Simulation summary

amorphous In-Zn-O with In:Zn = 1:2, In atom (bonded to 6 O; 3.93 Å from the defect) at an O vacancy holding one H (charge -1; as H on metal; the missing O was bonded to 1 In and 3 Zn; nearest metals In at 1.9 Å, Zn at 1.9 Å, Zn at 2.3 Å, Zn at 2.4 Å and Zn at 3.6 Å) / LAK on r²SCAN geometries (remark: such values missed their lab check, which had only other elements; a learned potential made the glass; it may ionize in a larger cell; metals trap two of the electrons, and in HSE06 such forms are almost never as stable as charge +1) / ¹¹⁵In NQCC (C_Q): -216 MHz